* amorphous HfO2 with 6.7 OH per nm², reaction O-[C4H12NSi]* + Hf(NEtMe)4 → O-Hf(NEtMe)3* + [C4H12NSi]NEtMe (Hf(NEtMe)4 = tetrakis(ethylmethylamido)hafnium) at a full inhibitor layer of bis(dimethylamino)dimethylsilane (bound by SiMe2(NMe2)2 + H* → SiC4H12N* + C2H7N; 1.7 per nm²), 1.19 nm² cell, gas at 10 Pa: transition-state theory on ωB97M-V//r²SCAN+rVV10 (remark: not checked against measurements; a higher saddle may lie on the way; from a constrained structure, not a true saddle; one patch of a glass that a learned potential made; other bonds change too; the true top may be higher; with estimated vibrations) log10 of the forward rate constant from the adsorbed state (s⁻¹) at 250 °C -7.1
* bare TiN(100), reaction C2F3O2* → C2F3O* + O* at a full inhibitor layer of CF3COOH (bound by CF3COOH → C2O2F3* + ½ H2; 5.6 per nm²), 1.78 nm² cell: RPBE//r²SCAN+rVV10 (remark: r2SCAN+rVV10 missed its lab check on layers' densities and losses) energy barrier to reaction 2.90 eV
* OH-terminated α-cristobalite SiO2(101) (single silanols, 4.9 OH/nm²), reaction Mo(CO)6 → Mo(CO)5* + CO, cell footprint 1.63 nm², gas pressure set to 10 Pa: transition-state theory on ωB97M-V//r²SCAN+rVV10 (remark: r2SCAN+rVV10 missed its lab check on sticking probabilities) Arrhenius Ea of the reaction from the adsorbed state at 250 °C 1.31 eV, log10 of the forward rate constant from the adsorbed state (s⁻¹) at 250 °C 0.4, log10 of the reverse rate constant in s⁻¹ at 250 °C 5.3, log10 of the reactive sticking coefficient at 250 °C -11.8
* clean tungsten (110) surface, bis(ethylcyclopentadienyl)ruthenium adsorbed on a full inhibitor layer of butanethiol (bound by BuSH → C4H9S* + ½ H2; 6.1 per nm²), cell footprint 1.48 nm², gas pressure set to 10 Pa: transition-state theory on optB88-vdW//r²SCAN+rVV10 (remark: not checked against measurements; with estimated vibrations) log10(equilibrium coverage) of the molecularly adsorbed species at 250 °C, as a fraction of sites and with reactions neglected -9.3
* clean copper (111) surface, reaction Ru(tmm)(CO)3 → Ru(tmm)(CO)2* + CO* (Ru(tmm)(CO)3 = tricarbonyl(trimethylenemethane)ruthenium) at a full inhibitor layer of 1-octanethiol (bound by OctSH → C8H17S* + ½ H2; 6.1 per nm²), cell footprint 1.48 nm², gas pressure set to 10 Pa: transition-state theory on rev-vdW-DF2//r²SCAN+rVV10 (remark: not checked against measurements; a surface atom is drawn up, over an unknown barrier; an inhibitor lifts off the surface, over an unknown barrier; from a constrained structure, not a true saddle; includes a rearrangement of the surface; the final products' energy is unknown; the inhibitors move aside, over an unknown barrier; with estimated vibrations) log10 of the net rate per site in s⁻¹ at 150 °C, for this reaction in the absence of competing ones -60.9, log10 of the net rate per site in s⁻¹ at 250 °C, for this reaction in the absence of competing ones -49.5, log10 of the net rate per site in s⁻¹ at 350 °C, for this reaction in the absence of competing ones -41.7
* clean ruthenium (0001) surface, reaction Hf(NMe2)4 → Hf(NMe2)3* + NMe2* (Hf(NMe2)4 = tetrakis(dimethylamido)hafnium) at a full inhibitor layer of 1-hexene (bound by BuCHCH2 → C6H11* + ½ H2; 4.4 per nm²), less one molecule per cell,, 1.57 nm² periodic slab model: r²SCAN+rVV10 (remark: not checked against measurements; a structure isn't fully relaxed; from a constrained structure, not a true saddle; the inhibitors move aside, over an unknown barrier) saddle-point energy relative to the isolated reactants 1.47 eV, activation barrier relative to the adsorbed state 2.53 eV, ΔETS, inhibited minus uninhibited surface, each at its best site 4.67 eV